Mg3Cd3S4Se2 (No. 156) by N12-SX -> calculated smallest direct gap 2.907 eV